Calculated properties

Calculations on AlAg6Ni in P4/mmm with r2SCAN+rVV10 yield a cell volume per atom of 15.8 Å^3/atom.
Calculations on Al5CuPtAg in P4mm (-0.75% uniaxial strain along [001]) with HSE06 yield a DOS near E_F (about ±0.2 eV) of 0.244 states/eV per atom.
With MACE-MPA-0 (machine-learned potential), we obtain for RuTi7 in I4/mmm a cell volume per atom of 16.4 Å^3/atom.
With r2SCAN, we obtain for TaAgO3 in C2/m an average electron effective mass of 0.52 m_0.
Calculations on HfBaAsPO8 in Cm with B3LYP yield a calculated VBM–CBM gap of 6.75 eV.
With RPA@r2SCAN, we obtain for SnFeBe4 in F-43m a formation energy of -0.01 eV atom⁻¹.
With LDA, we obtain for AuK2Rb2Br2Cl in P2/m (+2.4% biaxial strain in the (001) plane) a cell volume per atom of 33.6 Å^3/atom.
With HSE06+D3, we obtain for C6H4N2O in P21/c a calculated min. direct gap of 3.521 eV and a harmonic average of the effective mass of holes over crystal directions of 3.692 m_0.
With rVV10, we obtain for Sn4Ta4TeSe3 in I4mm (+1% biaxial strain in the (001) plane) a cell volume per atom of 24.8 Å^3/atom.
Calculations on Co7Zr in P-6m2 with MACE-MPA-0 (machine-learned potential) (remark: without LO-TO splitting) yield an ω_max(Γ) of 256 cm⁻¹.
Calculations on Ag2SiS3 in P21/c (+1% uniaxial strain along [010]) with HSE06 yield a calculated VBM–CBM gap of 2.56 eV.
With RPA@PBEsol, we obtain for GaFe in Pm-3m (remark: doubtful: it includes the strain energy of another functional's geometry) a formation energy of -0.09 eV atom⁻¹.